Computed values

## vacancy of B in free-standing monolayer h-BN
r2SCAN+rVV10 results
remark: not checked against measurements
charge-neutral formation energy, α-B reference: 10.06 eV
ΔE_f, neutral charge state, B-rich conditions: 10.06 eV
ΔE_f, neutral charge state, N-rich conditions: 7.37 eV